{"formula": "ScYN2", "sg": "P2/m, monoclinic", "case": "substitutional C on the N site (C_{N}) (site 2 of 4), on 1 of 12 sublattice sites", "xc": "HSE06", "theoretical widest gap in the density of states around E_F [eV]": 0.373, "theoretical gap between the highest occupied and lowest unoccupied levels [eV]": 0.000}